At the ωB97M-V//ωB97X-D3(BJ) level, the dissociation of gas-phase GeOCl⁺ into GeO⁺ and Cl (remark: not checked against measurements) shows a ΔE$_{diss}$(0 K) of 2.56 eV. At the r2SCAN ΔSCF on r2SCAN+rVV10 geometries level, a C atom (bonded to H and 2 C, and to Ti of the surface) of intact adsorbed HfCp(NMe2)3 on bare TiSi$_2$ (001) substrate (C54 phase) (coverage 0.64 × 10¹⁴ cm⁻²) (remark: not checked against measurements; the thin slab distorts; the surface is metastable, as it has a lower form; partly dissociated, with a bond stretched by over 18%) shows a core-level C 1s binding-energy shift (relative to C bonded to H, 2 C and Hf in gaseous HfCp(NMe2)3, after adding the adsorbate-free surface's work function) of -1.92 eV, an initial-state part of the C 1s shift (relative to C bonded to H, 2 C and Hf in gaseous HfCp(NMe2)3, after adding the adsorbate-free surface's work function) of 0.06 eV and a final-state (screening) part of the C 1s shift (relative to C bonded to H, 2 C and Hf in gaseous HfCp(NMe2)3, after adding the adsorbate-free surface's work function) of -1.98 eV. According to HSE06, a vacancy of In next to a vacancy of O in InGaZnO4 (space group P2/m) (with its cations ordered, on the In site with 6 O neighbours at a mean 2.19 Å and the O site with 3 In + 1 Zn neighbours at a mean 2.12 Å, net spin 1 μB at charge 0 and 0 μB at charge -1) (remark: such values missed their lab check) has an effective phonon frequency ħΩ for charge state 0 in the 0/-1 configuration coordinate diagram of 27 meV, an E$_{rel}$ (q = -1, from the q = 0 geometry) of 1.22 eV, a Huang–Rhys factor S for relaxation in charge state -1 from the geometry of charge state 0 of 33, an effective phonon frequency ħΩ for charge state -1 in the 0/-1 configuration coordinate diagram of 32 meV and a full width at half maximum of the emission band at 0 K for electron capture at charge 0 of 0.51 eV. At the r2SCAN on r2SCAN+rVV10 geometries level, a surface O atom (bonded to Ga, and to Mo of the adsorbate; 0.1 Å below the adsorbate-free surface's top heavy atom) beside the adsorbed product of the step O-H* + MoO2Cl2 → O-MoO2Cl* + HCl on GaAs(110) with one OH on each surface Ga atom and one H on each surface As atom (coverage 0.74 × 10¹⁴ cm⁻²) (remark: the surface is metastable, as it has a lower form; the product may have lower forms) shows a ground-state QTAIM charge of O of -1.10 e and a Bader charge on O in the core-hole state, including the charge of the hole of -0.70 e. According to HSE06 on r2SCAN geometries, a Ga atom (bonded to 4 O; 3.31 Å from the defect) at an O vacancy holding one H (charge +1; as H on metal; the missing O was bonded to 3 In and 1 Ga; nearest metals In at 2.2 Å, In at 2.3 Å, Zn at 2.8 Å, In at 2.8 Å and Ga at 3.3 Å) in amorphous In-Ga-Zn oxide (In:Ga:Zn = 4:1:1) (remark: such values missed their lab check; a learned potential made the glass; the sign means little, as η is near 1) has a gallium-71 quadrupolar coupling C_Q of 18.7 MHz. At the HSE06 + a hydrogenic model with r2SCAN's band mass level, zinc-site indium in zinc orthostannate (space group P4$_1$22, tetragonal) (substitutional site 4a, coordination number 6 with O ligands, mean bond length at the site 2.13 Å) (remark: the host's gap may be too narrow; this method missed its lab check) shows an E(0/1+) - E$_{VBM}$ of 3.30 eV and an E$_{CBM}$ - E(0/1+) of 0.03 eV. According to B3LYP-D4/C-PCM, the first transition state of Ge-Sn bond breaking in the wet etching of GeSn by aqueous HF$_2$⁻ (cluster model GeF$_3$-SnH$_3$) (3 further explicit waters, etchant at 1 mol/L, associative path; at this point: Ge-F forms and H transfer) has a Ge-Sn bond distance (bond to the leaving group) of 2.631 Å, an imaginary-mode frequency ν$_i$ (magnitude) of 48 cm^-1, an interatomic distance r(Ge-F) for the developing bond of 2.437 Å and an angle between the incoming and leaving groups at the reaction center of 76 degrees. At the B2GP-PLYP-D3(BJ)//ωB97X-D3(BJ) level, gaseous NbBr3⁻ (quartet, anion of: niobium tribromide) (remark: the doublet is spin-contaminated, so the true gap may differ much) shows a doublet-state electronic energy with respect to the quartet state of 0.54 eV. At the detailed balance with unit sticking on rev-vdW-DF2 level, surface-bound SiH$_2$Cl$_2$ on silicon-terminated TaSi$_2$(10$\bar{1}$2) (remark: this method missed its lab check on binding energies; some starts fell apart, so it may be short-lived) shows a common logarithm of the desorption rate coefficient k$_{des}$ in s⁻¹ at 200 °C of 7.8, a common logarithm of the desorption rate coefficient k$_{des}$ in s⁻¹ at 300 °C of 9.4 and a common logarithm of the desorption rate coefficient k$_{des}$ in s⁻¹ at 400 °C of 10.4. According to ωB97M-V//ωB97X-D3(BJ), the electron-induced cleavage of a free Fe(C$_4$H$_6$)(CO)$_3$ molecule into neutral Fe(C$_4$H$_6$)(CO)$_2$, the CO⁺ fragment ion and 2 outgoing electrons (ligand: butadiene) (remark: not checked against measurements; the double hybrid and the other functionals disagree; a ground state's spin is unsure) has a 0 K thermochemical limit for the reaction of 15.73 eV. According to r²SCAN, beryllium- and hafnium-codoped wurtzite AlN, with 4.17% and 4.17% of cation sites occupied, respectively (single-domain, fully relaxed Al$_{44}$Be$_2$Hf$_2$N$_{48}$ supercell, one special quasi-random structure) (remark: the same calculation in r2SCAN+rVV10 missed its lab check) has a d$_{33}$ of 6.0 pm/V, a d$_{31}$ of -2.3 pm/V, a d$_{15}$ of -2.3 pm/V and a d33,f (clamped film, along c) of 4.48 pm/V. According to transition-state theory on RPBE//r2SCAN+rVV10, the etch step *HfF4 + HF(g) → *HfF4-F + H (on 1 O) (HF splitting its H-F bond) on fluorine-terminated m-HfO$_2$($\bar{1}$11) with a F surface density of 18.3 nm⁻² (site with one Hf atom initially bonded to three O (1.96, 1.98, 2.22 Å) and four F (2.01, 2.05, 2.14, 2.34 Å), 1.31 nm² surface cell) (remark: not checked against measurements; the surface is metastable, as it has a lower form) has a log10 of the reaction rate per free site (s⁻¹) from the gas at 1 Torr and 25 °C of -21.9, a log10 of the reaction rate per free site (s⁻¹) from the gas at 1 Torr and 250 °C of -11.7 and a log10 of the reaction rate per free site (s⁻¹) from the gas at 1 Torr and 600 °C of -6.1. According to transition-state theory on r2SCAN+rVV10, tricarbonyl(trimethylenemethane)ruthenium adsorbed on a full inhibitor layer of hexafluoroacetylacetone (enol) (bound by Hhfac + NH2* → C5HO2F6* + NH3; 1.7 per nm²) on a-Si$_3$N$_4$ surface bearing 4.3 NH$_2$ groups and 4.3 NH groups per nm² (cell footprint 1.16 nm²) (remark: not checked against measurements; one patch of a glass that a learned potential made; the slab has a lower form; with estimated vibrations) has a log10 k$_{des}$ (k$_{des}$ in s⁻¹) for desorption of the intact molecule at 150 °C of 12.2. According to scalar-relativistic LDA, a two-atom system of uncharged In and I in free space (lowest-energy electronic solution found, vs. two non-interacting atoms) (remark: not checked against measurements) has a two-body interaction energy at 2.4 Å separation of -3.681 eV. According to r2SCAN on HSE06 geometries, hydrogen in an interstitial position adjacent to silicon-site magnesium in 4H-silicon carbide (space group P6$_3$mc, hexagonal) (4H polytype, charge +1, spin 1, on the quasi-cubic site of Si, about Cs symmetry, nucleus: H with 1 C at 1.09 Å, part of the defect, 4.47 Å from the atom with the most spin) has an isotropic component of the ¹H hyperfine tensor of -2.07 MHz, an axial component b of the ¹H hyperfine tensor (with A∥ = a + 2b) of 0.72 MHz and a local spin population from Voronoi analysis of 0.000 electrons. According to PBEsol, the 8-formula-unit perovskite SrTiO$_3$ cell containing 1 Zn and 2 Ta in place of Ti atoms (zero-stress geometry in P1, lowest-energy atomic arrangement found, axes chosen so that a$_{pc}$ ≤ b$_{pc}$ ≤ c$_{pc}$) (remark: not checked against measurements; omits the quantum motion that keeps real SrTiO3 non-polar; includes local shifts around the defects) has a mean polar displacement Δ_Ti along a of 0.005 Å, a site-averaged Ti polar displacement δ$_b$ of 0.012 Å and a c component of the average Ti polar displacement of 0.096 Å.